DFT results

PbSiO3 (space group Pnma) / r2SCAN meta-GGA / formation energy from the elements: -2.35 eV/atom [measured: PbSiO3 (α): formation enthalpy = -1147.1 kJ/mol (298 K)]
Mn₆TiGe₆ (space group Cmm2) / r2SCAN meta-GGA / atomic volume: 14.8 Å^3/atom